Calculated properties

Compound	Space group	Method	Result
Ba3SeS2	C2/c	r2SCAN+rVV10	shear modulus G 25.4 GPa; modulus of elasticity in tension 64.1 GPa; Poisson ratio 0.26; density 4.55 g/cm³; bulk modulus B 44.4 GPa; universal elastic anisotropy index 1.0
sodium lanthanum gold oxide (NaLa4AuO8)	Cmmm	r2SCAN shifted to the HSE06 gap	direct absorption onset at α = 1 μm⁻¹ 4.69 eV; calculated optical absorption onset relative to Eg 0.97 eV; direct absorption onset at α = 10 μm⁻¹ 5.43 eV; coefficient of direct absorption for 589 nm light 0.00 per μm; theoretical maximum power conversion efficiency of a 0.5 μm thick solar cell from direct absorption 0.0 %
cesium europium sulfide (CsEuS2)	R-3m	HSE06 hybrid DFT	calculated VBM–CBM gap 1.1 eV
La8As3Te4S	R-3m	r2SCAN+rVV10	dNN(La–S) 3.00 Å; dNN(La–As) 3.02 Å; dNN(La–Te) 3.26 Å
W-Rh compound WRh	P4/mmm	r2SCAN meta-GGA	Rh–Rh nearest-neighbor distance 2.74 Å; W–W nearest-neighbor distance 2.74 Å
La3Ag2Al7	R-3m	r2SCAN meta-GGA	5d orbital population per La atom (occupied states) 2.4; band center ε_5d − EF of occupied La states -2.04 eV; 4f orbital population per La atom (occupied states) 0.1; band center ε_4f − EF of occupied La states -1.44 eV; 4d orbital population per Ag atom (occupied states) 9.7; band center ε_4d − EF of occupied Ag states -5.70 eV
La-Ag-Au compound LaAg3Au	I4mm	r2SCAN meta-GGA	ρ × λ (worst axis) 19.8 ×10⁻¹⁶ Ω m²
La-Ni-Pd compound La3NiPd	C2/m	r2SCAN meta-GGA	mean atoms-in-molecules (AIM) basin volume for La 28.1 Å³; mean atoms-in-molecules (AIM) basin volume for Ni 21.4 Å³; mean atoms-in-molecules (AIM) basin volume for Pd 31.0 Å³
Y-Ru-Sn compound Y2Ru2Sn	Immm	r2SCAN meta-GGA	4d orbital population per Y atom (occupied states) 2.0; band center ε_4d − EF of occupied Y states -2.08 eV; 4d orbital population per Ru atom (occupied states) 7.5; band center ε_4d − EF of occupied Ru states -2.12 eV; 5s orbital population per Sn atom (occupied states) 1.3; band center ε_5s − EF of occupied Sn states -8.11 eV
Ag2MgGaF7	Imma	r2SCAN shifted to the HSE06 gap	direct absorption onset at α = 1 μm⁻¹ 4.83 eV; calculated optical absorption onset relative to Eg 1.02 eV; direct absorption onset at α = 10 μm⁻¹ 7.17 eV; coefficient of direct absorption for 589 nm light 0.00 per μm; theoretical maximum power conversion efficiency of a 0.5 μm thick solar cell from direct absorption 0.0 %
SrPbSiO4	P212121	r2SCAN meta-GGA	calculated VBM–CBM gap 4.2 eV
strontium gold phosphide (Sr2AuP)	Fm-3m	r2SCAN+rVV10	me* 0.18 m_0